Calculated properties

PBEsol run on HfPdSi (space group Pnma) finished: formation energy per atom = -1.0 eV/atom
PBEsol run on Sc6TeS12 (space group R-3) finished: formation energy per atom = -1.5 eV/atom
rSCAN run on Zn2ScBaGe2 (space group P-3m1) (remark: doubtful: it includes the strain energy of another functional's geometry) finished: formation energy per atom = -0.6 eV/atom
MS-B86bl run on MgHfN2 (space group I-42d) finished: formation energy per atom = -1.2 eV/atom